First-principles data

r2SCAN+U run on triclinic Lu2Mn3O6 in P-1 finished: V/N = 13.1 A^3/atom
r2SCAN+U run on FeSi2O5(OH) in P-1 finished: calculated electronic band gap = 2.84 eV